DFT results

DD-RSH-CAM run on Y3ScO6 (Cmc2_1), neutral F_{i} defect, 40-atom cell finished: theoretical largest energy gap near the Fermi level = 5.006 eV, theoretical energy of the lowest unoccupied state relative to the highest occupied state = 1.841 eV, net μ_spin per cell = 1 Bohr magnetons, max. atomic spin moment m_s = 0.752 Bohr magnetons
PBEsol run on SrNi2Ga2, (001)-oriented slab, about 9 Å thick (on the ordered crystal's own axes) finished: theoretical bandgap energy = 0.00 eV